Calculated properties

[r2SCAN] triclinic Zr7Pd13 (space group P-1), treated as non-magnetic: density = 9.73 g/cm³, cohesive energy = 5.39 eV/atom, states at Fermi level = 0.451 per eV per atom
[r2SCAN] layered LiCoO2 (space group R-3m), (10-11)-oriented surface, treated as non-magnetic: surface energy = 1.99 J/m2
[r2SCAN] tetragonal CsLiWO4 (space group I-4): hole self-trapping energy = 0.73 eV, depth of the self-trapped hole's level = 1.55 eV
[r2SCAN] tetragonal Pt5SnP (space group P4/mmm): surface energy of the lowest termination of the easiest face = 0.55 J/m², work function of the lowest termination of the easiest face = 5.14 eV
[HSE06] tetragonal Li2BaCaH6 (space group I-42m): calculated band gap = 2.99 eV
[PBE] tetragonal LaScSi (space group P4/nmm): net moment = 0.38 μB/atom
[PBE] hexagonal ScNbN2 (space group P6_3/mmc), (0001)-oriented surface: surface energy = 2.94 J/m2
[HSE06] monoclinic ZnGeO3 (space group C2/m): net moment = 0.00 μB/atom